DFT results

Task: estimate the r2SCAN on HSE06 geometries result for an O_{i} center in monoclinic HfO2 (charge -1, spin 1/2, about C1 symmetry, nucleus: O with 2 O at 2.03 to 2.30 Å and 3 Hf at 2.10 to 2.35 Å, part of the defect and with the most spin) (remark: this charge is never the stable one; in a test radical the isotropic part was over 25% off the all-electron value).
Answer: isotropic ¹⁷O hyperfine coupling a -86.8 MHz and axial ¹⁷O hyperfine coupling b (A∥ = a + 2b) -94.0 MHz

Q: What does PW6B95-D3(BJ)//ωB97X-D3(BJ) give for the reactant-side complex (gas-phase oxidative addition, PtCl2(CO)2 + CH3CH2I → Pt(C2H5)Cl2I(CO)2) (singlet) (remark: not checked against measurements)?
A: The enthalpy at 298 K relative to the separated reactants is -26.6 kJ/mol.

Task: estimate the r2SCAN result for (111) cleavage through a layer of interstitial H in cubic Ge (Fd-3m) (7.16 H per nm² or 1 per primitive cell of the plane, neutral cell, cut between atomic planes 2.46 Å apart, with H in the crystal before cleaving) (remark: the guests' form in the crystal is probably only metastable).
Answer: Bader charge of H -0.24 e, shortest H-Ge distance 1.79 Å and expansion normal to the sheet 1.09 Å

Task: estimate the HSE06 (relaxed in HSE06) result for interstitial H in a non-crystalline In-Ga-Zn mixed oxide (In:Ga:Zn = 1:3:2 by moles of metal) (mean over samples) (remark: a learned potential made the glass; not checked against measurements; the RPA puts such levels lower in energy; some of its traps are shallow in r2SCAN, and may ionise in a larger cell).
Answer: transition level below conduction band (+1/-1, between each charge's most stable site) -0.30 eV

Task: estimate the r2SCAN ΔSCF on r2SCAN+rVV10 geometries result for a Cl atom (in AlClHO; bonded to Al) of the adsorbed product of the step O-AlCl2* + H2O → O-AlCl(OH)* + HCl (earlier: AlCl3 monomer binds at O-H and loses Cl as HCl) on α-cristobalite SiO2(101) surface with 4.9 single silanol groups per nm² (coverage 0.61 per nm²) (remark: its lab check passed, but had no case like this; the product may have lower forms).
Answer: core-level Cl 2p3/2 binding energy (from the vacuum level of the adsorbate-free surface, calibrated to one measured line) 205.14 eV

Task: estimate the PBEsol result for Pca2₁ ZrO2 with 3.12% Sr on cation sites, compensated by vacancies on 1.56% of O sites (clamped to the polar phase's (111) plane at -2% biaxial strain, in its own lowest orientation, one quasi-random Zr31SrO63 cell) (remark: not checked against measurements).
Answer: shortest edge of the pseudocubic cell 5.021 Å, middle edge of the pseudocubic cell 5.062 Å and longest edge of the pseudocubic cell 5.222 Å

Q: What does PBEsol + Boltzmann transport with a constant mean free path give for Heusler Ni2ZrSn (r2SCAN structure) (remark: the same calculation in r2SCAN missed its lab check)?
A: The apparent carrier density from the size of the mean Hall coefficient at 295 K is 1.96 ×10²² cm⁻³ and the Hall mobility at 295 K per nm of mean free path is 2.36 cm²/(V s).

Q: What does PBEsol give for diffusion of the Mg_{Co}-V_{Co} complex in hcp Co (P63/mmc) (path: the lowest for long-range travel)?
A: The migration barrier is 1.18 eV.

Task: estimate the RPBE on rescaled r2SCAN geometries result for a free-standing 0.65 nm diameter [10-10] nanowire of WC (P-6m2) (16 atoms per repeat, as W8C8) (remark: functionals differ widely on its moments).
Answer: largest atomic magnetic moment 0.07 μB, lowest atomic magnetic moment (negative if opposed to the largest) -0.07 μB and net sum of the atomic magnetic moments (per 16-atom cell) 0.00 μB

Task: estimate the r2SCAN+rVV10 on rev-vdW-DF2 geometries result for an ordered monolayer of the thiol C11H24S (R-SH → RS* + ½ H2, R = undecyl) on pristine Cu(111) (5.21 molecules per nm², 2 per cell) (remark: not checked against measurements).
Answer: work function of the uncoated surface 4.95 eV

Q: What does PBE0-D3(BJ)//ωB97X-D3(BJ) give for the gas-phase dissociative ionization e⁻ + SiF(NMe2) → SiF⁺ + NMe2 + 2 e⁻ (remark: not checked against measurements)?
A: The thermochemical threshold energy at 0 K is 11.55 eV.

Q: What does HSE06 ΔSCF on r2SCAN geometries give for an O atom (neighbours In at 2.09 Å (which has 5 O), In at 2.12 Å (5 O), In at 2.20 Å (6 O); H at 2.30 Å; 2.3 Å from the defect) at interstitial H (charge -1; as H on metal; nearest metals Zn at 1.6 Å, In at 1.9 Å, In at 2.4 Å, In at 3.1 Å and In at 3.2 Å) in amorphous 4:2:3 indium-gallium-zinc oxide (remark: not checked against measurements; a learned potential made the glass; usually not the lowest form at this charge; includes a lasting rearrangement of the glass; without the cell's charged background, about 0.2 eV higher per unit of positive charge)?
A: The core-level O 1s binding-energy shift (relative to its element's mean in the defect-free film) is -0.82 eV.

Task: estimate the B3LYP-D4/C-PCM result for the aqueous cleavage of the B-O bond of B(OH)2-OSi(OH)3 (a cluster model of borosilicate glass) by H2SO4 (3 further explicit waters, etchant at 1 mol/L, its parts already together, associative path) (remark: this method missed its lab check).
Answer: Gibbs energy rise at 25 °C (between the two points that set ωB97M-V's barrier) 37.3 kJ/mol

Q: What does LAK with a full core hole on r2SCAN geometries give for an O atom (neighbours Ga at 1.92 Å (which has 4 O), In at 2.12 Å (5 O), In at 2.15 Å (5 O); 2.53 Å from the defect) at an O vacancy (charge 0; the missing O was bonded to 3 Ga; nearest metals Ga at 1.5 Å, Ga at 1.7 Å, Ga at 2.5 Å, In at 3.0 Å and Ga at 3.3 Å) in a-InGaO (In:Ga = 1:1) (1 eV broadening, energy scale calibrated to ZnO's measured peak) (remark: not checked against measurements; a learned potential made the glass)?
A: The peak cross-section of the O K-edge absorption (1st of 4 peaks) is 1.00 Mb, the peak cross-section of the O K-edge absorption (2nd of 4 peaks) is 0.49 Mb, the peak cross-section of the O K-edge absorption (3rd of 4 peaks) is 0.70 Mb and the peak cross-section of the O K-edge absorption (4th of 4 peaks) is 0.61 Mb.

Q: What does ωB97M-V/C-PCM//B3LYP-D4 give for the aqueous oxidation of the Si-Ge bond of SiH-Ge at a corner of a ten-atom cage cut from silicon and capped with H, as on a (111) face, with Si elsewhere (a cluster model of SiGe) by HO2⁻ (3 further explicit waters, etchant at 1 mol/L, multistep oxidation) (remark: this method missed its lab check)?
A: The Gibbs energy of the reactant complex relative to the separated reactants (25 °C) is 31.8 kJ/mol, the Gibbs energy of the first transition state relative to the separated reactants (Si-O forms, 25 °C) is 34.1 kJ/mol, the Gibbs energy of the intermediate relative to the separated reactants (adduct, 25 °C) is 1.3 kJ/mol, the Gibbs energy of the second transition state relative to the separated reactants (Ge-O forms, Si-Ge breaks and O-O breaks, 25 °C) is 51.9 kJ/mol and the Gibbs energy of the product complex relative to the separated reactants (25 °C) is -385.9 kJ/mol.

Q: What does HSE06 give for an Ir_{Al} center in CuAu-I GaAlAs2 (an ordered alloy) (remark: a lower state may be missing)?
A: The emission width at 300 K (electron capture at charge +1) is 0.27 eV.

Task: estimate the r2SCAN result for an O atom (bonded to 2 In, 1 Ga and 1 Zn at 1.87 to 2.43 Å) in amorphous 2:1:1 indium-gallium-zinc oxide (defect-free, quenched sample 3) (remark: such values missed their lab check; a learned potential made the glass).
Answer: quadrupole coupling C_Q of ¹⁷O -2.72 MHz and field-gradient asymmetry η 0.27

Task: estimate the r2SCAN + T-matrix and Boltzmann transport result for S on N's site in wurtzite AlN (P63mc) (charge +1, no free-carrier scattering, 1e20 defects/cm³) (remark: this method missed its lab check on dopants that give free carriers; the defect's scattering is probably a little low).
Answer: mean phonon-defect scattering rate (2 THz) 0.20 ns⁻¹, mean phonon-defect scattering rate (3 THz) 1.5 ns⁻¹, mean phonon-defect scattering rate (4 THz) 9.3 ns⁻¹, mean phonon-defect scattering rate (6 THz) 150 ns⁻¹, mean phonon-defect scattering rate (8 THz) 95 ns⁻¹ and mean phonon-defect scattering rate (12 THz) 78 ns⁻¹

Task: estimate the HSE06 result for a V_{O} center in α-Al2O3 (charge -1, spin 1/2, about C1 symmetry, nucleus: O with 4 Al at 1.81 to 2.02 Å, 4.29 Å from the atom with the most spin) (remark: this charge is never the stable one).
Answer: principal ¹⁷O hyperfine value (smallest in size) -73.1 MHz, principal ¹⁷O hyperfine value (middle in size) -73.3 MHz, principal ¹⁷O hyperfine value (largest in size) -93.5 MHz and core-polarization part of the isotropic ¹⁷O hyperfine coupling 4.04 MHz

Q: What does HSE06 ΔSCF on r2SCAN geometries give for an O atom (neighbours Zn at 1.93 Å (which has 4 O), Zn at 1.96 Å (4 O), Zn at 2.00 Å (4 O), In at 2.29 Å (5 O); 2.48 Å from the defect) at an O vacancy (charge +2; the missing O was bonded to 1 In, 1 Ga and 2 Zn; nearest metals Zn at 2.1 Å, Zn at 2.1 Å, In at 2.4 Å, Ga at 2.6 Å and In at 3.0 Å) in amorphous 2:1:3 indium-gallium-zinc oxide (remark: not checked against measurements; a learned potential made the glass; without the cell's charged background, about 0.2 eV higher per unit of positive charge)?
A: The core-level O 1s binding-energy shift (relative to its element's mean in the defect-free film) is 0.41 eV.

Q: What does harmonic transition-state theory on RPBE//rev-vdW-DF2 give for CHC* → C2* + H* on Ni(111)?
A: The log10 of the forward rate constant in s⁻¹ (200 °C) is 0.4, the log10 of the forward rate constant in s⁻¹ (300 °C) is 2.7, the log10 of the forward rate constant in s⁻¹ (400 °C) is 4.3 and the log10 of the backward rate constant in s⁻¹ (300 °C, per site at unit coverages) is 7.0.

Task: estimate the transition-state theory on rev-vdW-DF2//r2SCAN+rVV10 result for the reaction [C2H2O2]H* + RuO4 → [C2H2O2]ORuO2(OH)* at a full inhibitor layer of acetic acid (bound by AcOH + NH2* → C2H3O2* + NH3; 4.3 per nm²) on a-Si3N4 surface bearing 4.3 NH2 groups and 4.3 NH groups per nm² (1.16 nm² cell, gas at 10 Pa) (remark: not checked against measurements; from a constrained structure, not a true saddle; its edge-sharing tetrahedra may be unusually reactive; one patch of a glass that a learned potential made; the slab has a lower form; with estimated vibrations).
Answer: log10 of the net rate per site in s⁻¹, ignoring competing reactions (150 °C) -7.0, log10 of the net rate per site in s⁻¹, ignoring competing reactions (250 °C) -6.1 and log10 of the net rate per site in s⁻¹, ignoring competing reactions (350 °C) -7.0

Task: estimate the ωB97M-V//ωB97X-D3(BJ) result for the gas-phase dissociative ionization e⁻ + IrMe(CO) → Ir(CO)⁺ + CH3 + 2 e⁻ (remark: not checked against measurements; unsure, as CCSD(T) disagrees; includes a large, rough spin-orbit shift).
Answer: thermochemical threshold energy at 0 K 10.66 eV

Task: estimate the r2SCAN + defect scattering theory result for HfSi (Pnma) (remark: not checked against measurements; only the initial slope, as a whole at.% may add far less; spin-orbit coupling would change it).
Answer: residual resistivity per at.% of excess Hf (dilute limit, with Si vacancy as the compensating defect) 199 μΩ cm

Task: estimate the PW6B95-D3(BJ)//ωB97X-D3(BJ) result for the reactant complex of the gas-phase abstraction Ni(tmeda)Cl2 + H → Ni(tmeda)Cl + HCl (doublet; tmeda: tetramethylethylenediamine) (remark: not checked against measurements).
Answer: enthalpy at 298 K relative to the separated reactants -103.4 kJ/mol

Task: estimate the r2SCAN result for a Ga atom (bonded to 4 O; 3.27 Å from the defect) at an O vacancy holding one H (charge +1; as H on metal; the missing O was bonded to 3 In and 1 Zn; nearest metals Zn at 1.8 Å, In at 2.2 Å, In at 2.3 Å, In at 2.5 Å and Zn at 3.0 Å) in amorphous-phase InGaZnO4 (remark: not checked against measurements; a learned potential made the glass; without the cell's charged background, about 0.2 eV higher per unit of positive charge; with the core hole its sign may differ).
Answer: initial-state Ga 1s binding-energy shift (relative to its element's mean in the defect-free film) 0.08 eV and initial-state Ga 1s binding-energy shift (relative to the same atom without the defect) 0.08 eV

Q: What does HSE06 on r2SCAN geometries give for an In atom (neighbours O at 2.11, 2.18, 2.18, 2.23, 2.25 and 2.35 Å; nearest metal Zn at 3.03 Å; 4.49 Å from the defect) at an O vacancy (charge +1; the missing O was bonded to 4 Zn; nearest metals Zn at 1.8 Å, Zn at 1.9 Å, Zn at 2.0 Å, Zn at 2.3 Å and Ga at 3.5 Å) in amorphous 1:1:4 indium-gallium-zinc oxide (remark: a learned potential made the glass; this form is never the stable one in HSE06)?
A: The net s spin on the atom (in its PAW sphere) is 0.001 electrons, the net p spin on the atom (in its PAW sphere) is 0.000 electrons and the net d spin on the atom (in its PAW sphere) is 0.000 electrons.

Q: What does ωB97X-D3(BJ) give for the gas-phase reaction HfCp2Cl2 + SiH3NHSiH3 → Hf(N(SiH3)2)CpCl2 + CpH (second reactant: a molecular model of an imide bridge; surface modeled: silicon nitride)?
A: The Hf-N distance (new bond in the first product) is 2.04 Å, the Hf-N Mayer bond order (new bond in the first product) is 0.99, the Hirshfeld charge on the Hf in the first product is 0.60 e, the H-C distance (new bond in the second product) is 1.11 Å and the H-C Mayer bond order (new bond in the second product) is 0.92.

Q: What does ωB97M(2)//PBE0-D3(BJ) give for the gas-phase reaction ZrCp2Me2 + NH3 → ZrCp2Me(NH2) + CH4 (remark: not checked against measurements)?
A: The reaction enthalpy at 298 K is -109.5 kJ/mol.

Q: What does LC-ωPBE-D3(BJ)/SMD//B3LYP-D4 with no outer waters give for the aqueous conversion of [MoO2(C6H7O7)(OH)] (distorted octahedral, singlet, ligand bound by 1 alcohol O and 2 carboxyl O, protonated at carboxyl O ×3) to [MoO(C6H6O7)(OH)2] (octahedral, singlet, ligand bound by 1 alcohol O and 2 carboxyl O, protonated at carboxyl O ×2) (balanced by liquid water; ligand, in any protonation state: citrate) (remark: not checked against measurements)?
A: The standard Gibbs energy change at 25 °C is 8.7 kJ/mol.

Q: What does r2SCAN+rVV10 give for Pca2₁ HfO2 with 3.12% Sr on cation sites, compensated by vacancies on 1.56% of O sites ((111) film at -2% biaxial strain, one quasi-random Hf31SrO63 cell, uniform polarization reversal through the tetragonal structure) (remark: this method missed its lab check; the tetragonal structure is distorted; real films switch at far lower fields)?
A: The intrinsic coercive field from the path's steepest slope (forward) is 17.9 MV/cm and the intrinsic coercive field from the path's steepest slope (backward) is 9.3 MV/cm.

Task: estimate the DD-r2SCAN result for Si on Ga's site next to a vacancy of P in zinc-blende GaP (F-43m) (in its lowest form at each charge) (remark: the pair may not be bound; not checked against measurements).
Answer: relaxation volume (charge +2, Fermi level at the valence band top) 1.7 Å³, relaxation volume (charge +2, Fermi level at the conduction band bottom) -4.0 Å³, slope of the formation energy with tensile biaxial strain in the (001) plane (charge +2, Fermi level at the valence band top) -11 meV/%, slope of the formation energy with tensile strain under uniaxial stress along [110] (charge +2, Fermi level at the valence band top, minimum over orientations) -8 meV/% and slope of the formation energy with tensile strain under uniaxial stress along [110] (charge +2, Fermi level at the valence band top, maximum over orientations) -2 meV/%